Calculated properties

Formula	Symmetry	Case	Functional	Remark	Energy relative to the I4mm order [meV/atom]
triclinic K4Ca4AsP3	P-1	-	r²SCAN	-	-0.154
tetragonal Sc4In3N7	I4/mmm	I4/mmm order with 38% unlike pairs	vdW-DF-C09	doubtful: it includes the strain energy of another functional's geometry	-4.209
orthorhombic HfTiV2Ge2	Cmmm	-	LDA	doubtful: it includes the strain energy of another functional's geometry	1.387
orthorhombic W2IrRh3Al2	Amm2	-	OFR2	doubtful: it includes the strain energy of another functional's geometry	1.873
VWMoPd	P4mm	P4mm order with 29% unlike pairs	SOGGA	doubtful: it includes the strain energy of another functional's geometry	-16.38
orthorhombic GdCoPbSi2	Ama2	-	HISS	doubtful: it includes the strain energy of another functional's geometry	-33.22
triclinic InGaAlSb3	P1	Cm order	HSE06	doubtful: it includes the strain energy of another functional's geometry	-1.360
orthorhombic BaSrHfS4	Cmmm	-	r²SCAN	-	0.189